Calculations on N on O's site in alpha-quartz SiO2 [P3221] (charge 0, spin 1/2, about C1 symmetry, nucleus: O with 2 Si at 1.61 Å, 2.66 Å from the atom with the most spin) with DFT-HSE06 yield a p-projected spin magnetization within the atom's PAW sphere of 0.021 electrons.